DFT results

Cd2SeTe (P3m1), +2.25% biaxial strain in the (0001) plane | SevenNet-l3i5 (machine-learned potential) (remark: without LO-TO splitting) | highest Γ-point phonon frequency 159 1/cm
InAl2N3 (No. 164) | LDA (remark: doubtful) | directionally averaged hole effective mass (harmonic mean) 0.760 mₑ
GeIn2STe3, 2D slab | LDA | electron work function 5.18 eV
Al2NCl, 2D slab, in-plane εxx = εyy = +0.75% | PBE | E_strained − E_unstrained 0.571 meV per atom | mean normal membrane stress (tension positive) 0.417 N/m